{"compound": "Sr2Au3Ge", "space_group": "R-3m", "system": "(0001)-plane biaxial strain: +1.5%, cell clamped out of plane", "method": "r²SCAN", "mean NN distance [Å]": 3.017, "minimum first-shell distance around Au [Å]": 2.868, "longest Au bond length in the first coordination shell [Å]": 3.449}
{"compound": "MgTaNi2", "space_group": "Fm-3m", "system": "at the lattice parameters of MgTaRu2", "method": "r²SCAN", "mean NN distance [Å]": 2.695, "mean distance between the nickel site and the 8 closest atoms [Å]": 2.695}
{"compound": "Hf2ZrCuN", "space_group": "P4/mmm", "system": "at the lattice parameters of Hf2ZrAgN", "method": "r²SCAN", "mean NN distance [Å]": 2.391, "mean distance between the copper site and the 12 closest atoms [Å]": 3.129}
{"compound": "Al4NSb3", "space_group": "I-42m", "system": "+4.5% uniaxial strain along [110], other dimensions held", "method": "r²SCAN", "mean NN distance [Å]": 2.246, "minimum first-shell distance around Al [Å]": 1.973, "longest Al bond length in the first coordination shell [Å]": 1.985}
{"compound": "RbNaIn2Si2", "space_group": "P4mm", "system": "on the lattice of KNaIn2Si2", "method": "r²SCAN", "mean NN distance [Å]": 2.974, "mean distance between the rubidium site and the 13 closest atoms [Å]": 3.661}
{"compound": "tantalum metal", "space_group": "Im-3m", "system": "strained +6.75% in shear between [110] and [001]", "method": "r²SCAN", "mean NN distance [Å]": 2.771, "minimum first-shell distance around Ta [Å]": 2.771, "longest Ta bond length in the first coordination shell [Å]": 2.953}
{"compound": "TiMoAl", "space_group": "P63/mmc", "system": "on the lattice of TiNbAl", "method": "r²SCAN", "mean NN distance [Å]": 2.682, "mean distance between the molybdenum site and the 14 closest atoms [Å]": 2.951}
{"compound": "V2Al3", "space_group": "C2/m", "system": "uniaxially strained by +2% along [001], zero transverse strain", "method": "r²SCAN", "mean NN distance [Å]": 2.608, "minimum first-shell distance around V [Å]": 2.506, "longest V bond length in the first coordination shell [Å]": 2.760}
{"compound": "TaZrVN3", "space_group": "P3", "system": "at the lattice parameters of TaNbVN3", "method": "r²SCAN", "mean NN distance [Å]": 2.047, "average Zr-site bond length (first coordination sphere) [Å]": 2.153}
{"compound": "PtAu4", "space_group": "I4/m", "system": "(100)-plane biaxial strain: +1.5%, cell clamped out of plane", "method": "r²SCAN", "mean NN distance [Å]": 2.877, "minimum first-shell distance around Pt [Å]": 2.883, "longest Pt bond length in the first coordination shell [Å]": 2.926}
{"compound": "RbCo2P2", "space_group": "I4/mmm", "system": "on the lattice of CsCo2P2", "method": "PBEsol", "mean NN distance [Å]": 2.446, "mean distance between the rubidium site and the 20 closest atoms [Å]": 3.730}
{"compound": "antiperovskite Mn3PtN", "space_group": "Pm-3m", "system": "at the lattice parameters of Mn3CuN", "method": "r²SCAN", "mean NN distance [Å]": 2.131, "mean distance between the platinum site and the 12 closest atoms [Å]": 2.783}
{"compound": "Ag2Ga2S3Te", "space_group": "C2", "system": "(010)-plane biaxial strain: +1.5%, cell clamped out of plane", "method": "HSE06", "mean NN distance [Å]": 2.424, "minimum first-shell distance around Ag [Å]": 2.591, "longest Ag bond length in the first coordination shell [Å]": 2.794}
{"compound": "ZnPbP2", "space_group": "P-4m2", "system": "at the lattice parameters of ZnSnP2", "method": "r²SCAN", "mean NN distance [Å]": 2.395, "mean distance between the lead site and the 4 closest atoms [Å]": 2.567}
{"compound": "Sr2ScRuO6", "space_group": "Fm-3m", "system": "on the lattice of Ba2ScRuO6", "method": "HSE06", "mean NN distance [Å]": 2.150, "mean distance between the strontium site and the 12 closest atoms [Å]": 2.869}
{"compound": "CuRh3", "space_group": "I4/mmm", "system": "at the lattice parameters of IrRh3", "method": "r²SCAN", "mean NN distance [Å]": 2.693, "mean distance between the copper site and the 12 closest atoms [Å]": 2.694}
{"compound": "Cs3AuBr2", "space_group": "I4/mmm", "system": "at the lattice parameters of Cs3AuI2", "method": "r²SCAN", "mean NN distance [Å]": 3.803, "mean distance between the bromine site and the 6 closest atoms [Å]": 3.821}
{"compound": "Y3InN", "space_group": "Pm-3m", "system": "at the lattice parameters of Sc3InN", "method": "PBEsol", "mean NN distance [Å]": 2.391, "mean distance between the yttrium site and the 2 closest atoms [Å]": 2.208}
{"compound": "ZrHf3Al2C2", "space_group": "P3m1", "system": "at the lattice parameters of ZrNb3Al2C2", "method": "r²SCAN", "mean NN distance [Å]": 2.383, "mean distance between the hafnium site and the 3 closest atoms [Å]": 2.207}
{"compound": "HfPb2GeO8", "space_group": "Immm", "system": "at the lattice parameters of HfSn2GeO8", "method": "r²SCAN", "mean NN distance [Å]": 1.940, "mean distance between the lead site and the 6 closest atoms [Å]": 2.103}
{"compound": "ScWN3", "space_group": "P21/m", "system": "at the lattice parameters of YWN3", "method": "r²SCAN", "mean NN distance [Å]": 1.946, "mean distance between the scandium site and the 6 closest atoms [Å]": 2.338}
{"compound": "AlS", "space_group": "R-3m", "system": "on the lattice of GaS", "method": "r2SCAN+rVV10", "mean NN distance [Å]": 2.313, "mean distance between the aluminum site and the 4 closest atoms [Å]": 2.378}
{"compound": "Zr4Mo4Al3Ga", "space_group": "Amm2", "system": "(001)-plane biaxial strain: +2.4%, cell clamped out of plane", "method": "r²SCAN", "mean NN distance [Å]": 2.782, "minimum first-shell distance around Ga [Å]": 2.761, "longest Ga bond length in the first coordination shell [Å]": 2.902}
{"compound": "Hg6ZnS2Se5", "space_group": "R3m", "system": "+2.25% shear strain between [0001] and [1-100]", "method": "r²SCAN", "mean NN distance [Å]": 2.577, "minimum first-shell distance around Zn [Å]": 2.448, "longest Zn bond length in the first coordination shell [Å]": 2.553}
{"compound": "RuNiCu", "space_group": "P4mm", "system": "at the lattice parameters of CoNiCu", "method": "r²SCAN", "mean NN distance [Å]": 2.427, "mean distance between the ruthenium site and the 12 closest atoms [Å]": 2.529}
{"compound": "ScNaS2", "space_group": "R-3m", "system": "at the lattice parameters of ScInS2", "method": "r²SCAN", "mean NN distance [Å]": 2.752, "mean distance between the sodium site and the 6 closest atoms [Å]": 3.105}
{"compound": "YGe3", "space_group": "Cmcm", "system": "(010)-plane biaxial strain: +2.4%, cell clamped out of plane", "method": "PBEsol", "mean NN distance [Å]": 2.636, "minimum first-shell distance around Y [Å]": 2.980, "longest Y bond length in the first coordination shell [Å]": 3.244}
{"compound": "Hf2IrCu", "space_group": "Fm-3m", "system": "on the lattice of Hf2FeCu", "method": "r²SCAN", "mean NN distance [Å]": 2.763, "mean distance between the iridium site and the 8 closest atoms [Å]": 2.763}
{"compound": "RhAsO4", "space_group": "Cmmm", "system": "at the lattice parameters of RhSbO4", "method": "PBEsol", "mean NN distance [Å]": 1.979, "mean distance between the arsenic site and the 6 closest atoms [Å]": 1.984}
{"compound": "PbSnSSe", "space_group": "P2/m", "system": "uniaxially strained by -1.5% along [100], zero transverse strain", "method": "r²SCAN", "mean NN distance [Å]": 2.953, "minimum first-shell distance around Sn [Å]": 2.934, "longest Sn bond length in the first coordination shell [Å]": 2.960}
{"compound": "K4CaSnSe2Te2", "space_group": "Pm", "system": "at the lattice parameters of K4SnPbSe2Te2", "method": "r²SCAN", "mean NN distance [Å]": 2.933, "average Ca-site bond length (first coordination sphere) [Å]": 2.682}
{"compound": "TiIrAuCu", "space_group": "Pmmm", "system": "at the lattice parameters of TiIrRhCu", "method": "r²SCAN", "mean NN distance [Å]": 2.634, "mean distance between the gold site and the 12 closest atoms [Å]": 2.682}